crystal & space group & theory & average linear thermal expansion coefficient at 300 K (r2SCAN+U) [ppm/°C] & average linear CTE (300–1000 K, r2SCAN+U) [ppm/°C] & Grüneisen γ (r²SCAN+U, 300 K) & product of volumetric thermal expansion coefficient and isothermal bulk modulus at 300 K (r2SCAN+U) [MPa/K] & experiment \\
\hline
perovskite CaMoO3 & - & r²SCAN+U, quasi-harmonic to first order & 7.8 & 9.0 & 1.49 & 4.03 & linear thermal expansion coefficient 11 10⁻⁶/K (perovskite, 300 to 1273 K, oxygen-deficient, in air, N2 or H2) \\
Gd2MoO6 & C2/c & r²SCAN+U, quasi-harmonic to first order & 9.7 & 10.7 & 1.38 & 3.34 & - \\